{"compound": "α-cristobalite SiO2(101) with 4.9 single silanols per nm²", "system": "reaction O-As(OEt)2* + Sb(SiMe3)3 → O-As(OEt)(Sb(SiMe3)2)* + SiMe3(OEt) (ligand swap with a co-reactant; following O-H* + As(OEt)3 → O-As(OEt)2* + EtOH; the grafted As is bonded to one O of the surface), 1.63 nm² cell", "method": "rev-vdW-DF2//r2SCAN+rVV10", "remark": "not checked against measurements", "forward reaction barrier from the adsorbed state [eV]": 1.66, "transition state energy with respect to the isolated reactants [eV]": 0.86, "ΔE‡_rev (adsorbed products) [eV]": 2.00, "overall activation energy, largest rise from any state to a later one, with desorption included [eV]": 1.66}